Simulation summary

Calculations on Co6MnSc5 [No. 71] with r2SCAN yield a mean Bader charge (Sc) of 1.41 e, a mean Bader charge (Mn) of 0.27 e and a mean Bader charge (Co) of -1.22 e.
With r2SCAN, we obtain for SnTaTi6 [No. 38] a states at the Fermi level of 1.05 per eV per atom.
Calculations on Ni3Rh3Ru [No. 176] with r2SCAN yield a nearest neighbours (Ni–Ni) of 2.52 Å, a nearest neighbours (Ni–Rh) of 2.53 Å and a nearest neighbours (Ru–Rh) of 2.60 Å.
Calculations on C18H9F4NO2 [P-1] with r²SCAN+rVV10 yield a nearest neighbours (C–H) of 1.08 Å, a nearest neighbours (O–N) of 1.22 Å, a nearest neighbours (C–F) of 1.32 Å and a nearest neighbours (C–C) of 1.38 Å.
Calculations on Ag6CuPd2 [No. 12] with r2SCAN yield a resistivity times mean free path along worst axis of 10.9 ×10⁻¹⁶ Ω m².
Calculations on Nd7Pt3 [No. 186] with r2SCAN yield an electrons per atom (filled shells, Nd 5d) of 2.2, a band centre from the Fermi level (filled shells, Nd 5d) of -1.67 eV, an electrons per atom (filled shells, Pt 5d) of 8.9 and a band centre from the Fermi level (filled shells, Pt 5d) of -3.61 eV.
Calculations on La2Ag5Al5 [Pmmm] with r2SCAN yield a volume of 20.0 Å³ per atom.
With r2SCAN, we obtain for K3O4V [No. 121] an energy of formation of -2.30 eV per atom.
With r2SCAN, we obtain for Co9Mg2Sc [No. 166] an energy of formation of -0.04 eV per atom.
Calculations on C8H12Cu2O8P2 [P21/c] with r²SCAN+rVV10 yield a bulk over shear modulus of 2.13, a longitudinal sound speed of 4.65 km/s, a transverse sound speed of 2.50 km/s, a mean sound speed of 2.79 km/s, a Debye temperature of 397 K and a minimum lattice thermal conductivity of 1.2 W/(m K).
With r2SCAN, we obtain for Au3NbZn2 [No. 123] an interband ε2 (0.5 eV) of 94, an interband ε2 (0.75 eV) of 65, an interband ε2 (1 eV) of 39, an interband ε2 (1.25 eV) of 22, an interband ε2 (1.5 eV) of 12 and an interband ε2 (2 eV) of 14.
Calculations on BaSr2UO6 [Pc] with r2SCAN yield a distance to the next valence band of 0.00 eV.
Calculations on AsKO3 [No. 2] with r2SCAN yield an elastic constant (C11) of 44.6 GPa, an elastic constant (C12) of 14.7 GPa, an elastic constant (C13) of 9.7 GPa, an elastic constant (C22) of 45.3 GPa, an elastic constant (C23) of 8.5 GPa and an elastic constant (C33) of 56.1 GPa.
With r2SCAN, we obtain for In2Mg6N [No. 225] a calculated band gap of 0.00 eV.
Calculations on CrFe3P4 [Pm] with r2SCAN yield a calculated band gap of 0.00 eV.
With r²SCAN+rVV10, we obtain for Br9Cs3Pu2Rb [No. 12] a states at Fermi level with spin-orbit coupling of 0.66 per eV per atom.